{"compound": "K2PbO2 (potassium plumbite)", "space_group": "No. 2", "method": "HSE06", "calculated E_gap [eV]": 2.73}
{"compound": "AuRuF6", "space_group": "No. 12", "method": "HSE06", "calculated E_gap [eV]": 1.23}
{"compound": "NaCl-type gadolinium monotelluride", "measured": "band gap = 0 eV (cubic, metallic, no gap)", "method": "HSE06", "calculated E_gap [eV]": 0.00}
{"compound": "La2CoInSn", "space_group": "No. 123", "method": "r2SCAN", "calculated E_gap [eV]": 0.00}
{"compound": "NaUI4Br2", "space_group": "No. 5", "method": "r2SCAN+U", "calculated E_gap [eV]": 1.18}
{"compound": "BaZnP14", "space_group": "No. 62", "method": "r2SCAN", "calculated E_gap [eV]": 1.34}
{"compound": "Ac2(CN2)Se2", "space_group": "No. 12", "method": "HSE06", "calculated E_gap [eV]": 3.71}
{"compound": "LaBi3O4I4", "space_group": "No. 38", "method": "HSE06", "calculated E_gap [eV]": 2.47}
{"compound": "MgSb", "space_group": "No. 62", "method": "HSE06", "calculated E_gap [eV]": 0.00}
{"compound": "Nowotny–Juza LiMgAs", "method": "HSE06", "calculated E_gap [eV]": 1.94}
{"compound": "Fe4O3F5", "space_group": "No. 63", "method": "HSE06", "calculated E_gap [eV]": 1.57}
{"compound": "K2AgCl3F", "space_group": "No. 71", "method": "r2SCAN+rVV10", "calculated E_gap [eV]": 0.00}
{"compound": "Rb2TaTe3", "space_group": "P-1", "method": "HSE06", "calculated E_gap [eV]": 1.79}
{"compound": "Ca8Bi3Sb3", "space_group": "No. 5", "method": "r2SCAN+rVV10", "calculated E_gap [eV]": 0.00}
{"compound": "Bi2Te7Cl8", "space_group": "No. 2", "method": "r2SCAN+rVV10", "calculated E_gap [eV]": 0.72}
{"compound": "MgPdPt4", "space_group": "No. 11", "method": "r2SCAN", "calculated E_gap [eV]": 0.00}
{"compound": "LiMn2F6", "space_group": "No. 5", "method": "HSE06", "calculated E_gap [eV]": 2.49}
{"compound": "YPdAsO", "space_group": "No. 129", "method": "r2SCAN", "calculated E_gap [eV]": 0.00}
{"compound": "LaAuTe2", "space_group": "No. 57", "method": "HSE06", "calculated E_gap [eV]": 1.24}
{"compound": "CuGeAsTe", "space_group": "No. 160", "method": "HSE06", "calculated E_gap [eV]": 0.00}
{"compound": "ordered Pd3In0.75Al0.25", "space_group": "No. 123", "method": "r2SCAN", "calculated E_gap [eV]": 0.00}
{"compound": "Mo2B3", "space_group": "Cmcm", "method": "r2SCAN", "calculated E_gap [eV]": 0.00}
{"compound": "ScCrPd4Ga2", "space_group": "No. 123", "method": "r2SCAN", "calculated E_gap [eV]": 0.00}
{"compound": "InGeTe", "space_group": "No. 166", "method": "HSE06", "calculated E_gap [eV]": 0.00}
{"compound": "C12H11N3OS", "space_group": "No. 2", "method": "HSE06", "calculated E_gap [eV]": 2.76}
{"compound": "Sr2Ca(BO3)2", "space_group": "No. 12", "method": "HSE06", "calculated E_gap [eV]": 5.69}
{"compound": "Zr6CoIn2", "space_group": "No. 189", "method": "r2SCAN", "calculated E_gap [eV]": 0.00}
{"compound": "Sr2AgAuAs2", "space_group": "No. 187", "method": "HSE06", "calculated E_gap [eV]": 0.00}
{"compound": "K3TaPoSe3", "space_group": "No. 160", "method": "HSE06", "calculated E_gap [eV]": 2.63}
{"compound": "SrCa2Cu2Ge2", "space_group": "No. 166", "method": "HSE06", "calculated E_gap [eV]": 0.00}
{"compound": "C15H13Br2MnN3", "space_group": "No. 2", "method": "HSE06", "calculated E_gap [eV]": 3.06}
{"compound": "K2Li2HfS4", "space_group": "No. 12", "method": "HSE06", "calculated E_gap [eV]": 2.42}